DFT results

N on O's site next to Ti on Zr's site in monoclinic ZrO2 [P21/c] (charge +2, spin 1/2, on the O site with 3 Zr at a mean 2.09 Å, about C1 symmetry, nucleus: N with 1 O at 1.36 Å, 1 Ti at 2.02 Å and 1 Zr at 2.37 Å, part of the defect and with the most spin) was studied in HSE06, where its net p spin on the atom (in its PAW sphere) equals 0.535 electrons.
Ga-site Sr in Ga7AlAs8 [F-43m] (ordered-alloy host, defect on the 24g position with 4 As neighbours (mean distance 2.46 Å), pure elements as chemical-potential references, Δμ = 0) was studied in HSE06 (remark: not checked against measurements), where its formation energy with Fermi level in mid gap equals 1.29 eV, its most stable charge with Fermi level in mid gap equals -1 e, its formation energy with Fermi level at valence band top (charge 0) equals 1.64 eV and its formation energy with Fermi level at valence band top (charge -1) equals 2.04 eV.
Within RPBE//rev-vdW-DF2, Al(N(CH3)2) adsorbed on Al-terminated D023-ZrAl3(110) (remark: the same calculation in rev-vdW-DF2 missed its lab check) is found to have a formation energy (against Al(s), CH4(g), NH3(g) and H2(g)) of 1.86 eV.
Cu self-diffusion along the coincidence interface of Cu(111) with N-terminated TiN(111) (4:3 coincidence cell, rotation angle 30°, TiN strained by -2.4% and -2.4%) was studied in PBEsol (remark: the same calculation in r2SCAN missed its lab check; an idealized interface; may depend on the cell's width), where its formation energy of the Cu self-interstitial equals 2.90 eV.
Within LAK on r²SCAN geometries, an O atom (bonded to 1 Ga and 3 Zn; 3.03 Å from the defect) at an O vacancy with one H 4.0 Å away (charge -1; as H on metal; the missing O was bonded to 1 Ga and 2 Zn; the metals nearest to the vacant site are Zn at 1.4 Å, Zn at 1.7 Å, Ga at 2.1 Å, Ga at 3.1 Å and Zn at 3.2 Å) in amorphous gallium-zinc oxide (1:2 Ga:Zn) (remark: such values missed their lab check; a learned potential made the glass; metals trap two of the electrons, and in HSE06 such forms are almost never as stable as charge +1; the sign means little, as η is near 1) is found to have a quadrupole coupling C_Q of ¹⁷O of 2.02 MHz.
Within DD-RSH-CAM, Hf-site Pb in 1T-hafnium disulfide [P-3m1] (remark: spin-orbit coupling matters here, and is left out; a charge may not be stable) is found to have a transition level above valence band (-1/-2) of 1.14 eV and a transition level below conduction band (-1/-2) of 0.93 eV.
Within r²SCAN ΔSCF, an O atom (neighbours Ga at 1.81 Å (which has 4 O), In at 2.05 Å (6 O), In at 2.08 Å (6 O); 3.52 Å from the defect) at an O vacancy (charge +2; the missing O was bonded to 2 In and 1 Ga; nearest metals Ga at 1.9 Å, In at 2.5 Å, In at 2.8 Å, In at 3.2 Å and In at 3.6 Å) in amorphous In-Ga oxide (In:Ga = 2:1) (remark: not checked against measurements; a learned potential made the glass; includes a lasting rearrangement of the glass; without the cell's charged background, about 0.2 eV higher per unit of positive charge) is found to have a core-level O 1s binding-energy shift (relative to its element's mean in the defect-free film) of -0.30 eV.
Within r2SCAN, a pair made of Zr-site La and the O vacancy in HfZrO4 (HZO) [Pc] (at an O site coordinated by 1 Hf and 2 Zr (mean distance 2.11 Å), magnetic moment 0 μB in charge state +1 and 1 μB in charge state 0) (remark: from an extrapolated curve; such barriers missed their lab check, and real ones can be far lower) is found to have a classical capture barrier from the configuration-coordinate curves (electron capture at charge +1) of 0.02 eV.